Task: estimate the r2SCAN result for interstitially incorporated Ag in amorphous Ta50Si20N30 (initially placed in the largest voids and relaxed, averaged over sites) (remark: a learned potential made the glass).
Answer: Bader partial charge of silver at the transition state of the lowest-activation-energy hop -0.55 e, Bader volume of Ag at the transition state of the easiest hop 18.7 Å^3, Ag magnetic moment at the saddle point of the easiest hop 0.0 Bohr magnetons and shortest interatomic distance to Ag at the saddle point of the minimum-barrier jump 2.34 Å